Zr₂TaNi (P4/mmm, no. 123); r2SCAN; ε″ (interband, 0.5 eV) 76; ε″ (interband, 0.75 eV) 67; ε″ (interband, 1 eV) 53; ε″ (interband, 1.25 eV) 51; ε″ (interband, 1.5 eV) 45; ε″ (interband, 2 eV) 27
Sc₂SnC MAX phase; r2SCAN; ε″ (interband, 3 eV) 10; ε″ (interband, 5 eV) 7.1
LuPdCuCd (F4̄3m, no. 216); r2SCAN; ε″ (interband, 3 eV) 5.2; ε″ (interband, 5 eV) 7.1
Sr₂ScPt₄Si₃ (P4̄m2, no. 115); r2SCAN; ε″ (interband, 3 eV) 11; ε″ (interband, 5 eV) 6.8
ZrTi₂ (Cmcm, no. 63); r2SCAN; ε″ (interband, 3 eV) 15; ε″ (interband, 5 eV) 7.9
RhIr (R-3m); r2SCAN; ε″ (interband, 0.5 eV) 122; ε″ (interband, 0.75 eV) 79; ε″ (interband, 1 eV) 52; ε″ (interband, 1.25 eV) 42; ε″ (interband, 1.5 eV) 41; ε″ (interband, 2 eV) 37
AgTeSe₂ (I4mm, no. 107); r2SCAN; ε″ (interband, 3 eV) 6.3; ε″ (interband, 5 eV) 4.9
HfMn4In (F-43m); r2SCAN; ε″ (interband, 0.5 eV) 67; ε″ (interband, 0.75 eV) 49; ε″ (interband, 1 eV) 49; ε″ (interband, 1.25 eV) 32; ε″ (interband, 1.5 eV) 31; ε″ (interband, 2 eV) 24
ScHf₅Rh₆ (Cmmm, no. 65); r2SCAN; ε″ (interband, 0.5 eV) 38; ε″ (interband, 0.75 eV) 19; ε″ (interband, 1 eV) 9.3; ε″ (interband, 1.25 eV) 8.6; ε″ (interband, 1.5 eV) 8.0; ε″ (interband, 2 eV) 7.1
Y₃Cu₃Ga₈ (Immm, no. 71); r2SCAN; ε″ (interband, 0.5 eV) 60; ε″ (interband, 0.75 eV) 38; ε″ (interband, 1 eV) 38; ε″ (interband, 1.25 eV) 40; ε″ (interband, 1.5 eV) 31; ε″ (interband, 2 eV) 28
BaTaS₃ (P6₃/mmc, no. 194); r2SCAN; ε″ (interband, 0.5 eV) 11; ε″ (interband, 0.75 eV) 5.4; ε″ (interband, 1 eV) 2.6; ε″ (interband, 1.25 eV) 1.7; ε″ (interband, 1.5 eV) 1.2; ε″ (interband, 2 eV) 1.2
LaCoB (P4/nmm); r2SCAN+rVV10; ε″ (interband, 3 eV) 9.7; ε″ (interband, 5 eV) 5.4
Ti₄Ga₂AlGe₅ (I4̄m2, no. 119); r2SCAN; ε″ (interband, 0.5 eV) 63; ε″ (interband, 0.75 eV) 37; ε″ (interband, 1 eV) 27; ε″ (interband, 1.25 eV) 22; ε″ (interband, 1.5 eV) 24; ε″ (interband, 2 eV) 25
Sr₂NiSi₃ (Fmmm, no. 69); r2SCAN; ε″ (interband, 3 eV) 12; ε″ (interband, 5 eV) 7.9
AgAu7In2Bi2 (C2/m); r2SCAN; ε″ (interband, 3 eV) 6.4; ε″ (interband, 5 eV) 4.5
LaZr₄Zn₅ (P4/mmm, no. 123); r2SCAN; ε″ (interband, 0.5 eV) 56; ε″ (interband, 0.75 eV) 37; ε″ (interband, 1 eV) 31; ε″ (interband, 1.25 eV) 28; ε″ (interband, 1.5 eV) 26; ε″ (interband, 2 eV) 24
NiPd₂ (I4/mmm, no. 139); r2SCAN; ε″ (interband, 3 eV) 9.8; ε″ (interband, 5 eV) 4.9
InGa₂Sn₂ (P4/mbm, no. 127); r2SCAN; ε″ (interband, 0.5 eV) 208; ε″ (interband, 0.75 eV) 113; ε″ (interband, 1 eV) 68; ε″ (interband, 1.25 eV) 60; ε″ (interband, 1.5 eV) 51; ε″ (interband, 2 eV) 24
La6Pd5Ag (Immm); r2SCAN; ε″ (interband, 0.5 eV) 31; ε″ (interband, 0.75 eV) 13; ε″ (interband, 1 eV) 8.7; ε″ (interband, 1.25 eV) 6.9; ε″ (interband, 1.5 eV) 7.1; ε″ (interband, 2 eV) 18
Ti₂PtAl (F4̄3m, no. 216); r2SCAN; ε″ (interband, 3 eV) 19; ε″ (interband, 5 eV) 12
La₂Ir₄InSi₃ (P4̄m2, no. 115); r2SCAN; ε″ (interband, 0.5 eV) 35; ε″ (interband, 0.75 eV) 35; ε″ (interband, 1 eV) 34; ε″ (interband, 1.25 eV) 27; ε″ (interband, 1.5 eV) 22; ε″ (interband, 2 eV) 16
La₄Pd₁₂Zn (Im3̄m, no. 229); r2SCAN; ε″ (interband, 0.5 eV) 20; ε″ (interband, 0.75 eV) 11; ε″ (interband, 1 eV) 14; ε″ (interband, 1.25 eV) 16; ε″ (interband, 1.5 eV) 22; ε″ (interband, 2 eV) 18
Nb₆Ir₇Al₁₆ (Fm3̄m, no. 225); r2SCAN; ε″ (interband, 3 eV) 15; ε″ (interband, 5 eV) 8.7
La₃Bi₂Se (P3̄m1, no. 164); r2SCAN+rVV10; ε″ (interband, 3 eV) 10; ε″ (interband, 5 eV) 9.0